HISS gives InGa5P5Sb in P3m1 (on the lattice of InGa5As5Sb) a theoretical energy band gap of 0.51 eV.
SG4 predicts that Mg2Hg2S2SeTe in Cm has a theoretical energy band gap of 0.15 eV.
HSE06 hybrid DFT predicts that ordered Sn0.875Ge0.125 in #8 (at 6 GPa) has a theoretical energy band gap of 0.00 eV.
HISS predicts that L12 Pt3In in Pm-3m (-0.8% biaxial strain in the (111) plane) has a theoretical energy band gap of 0.00 eV. As measured, unstrained Pt3In (Cu3Au type, Pm-3m) has a band gap of 0 eV (a metal, no gap).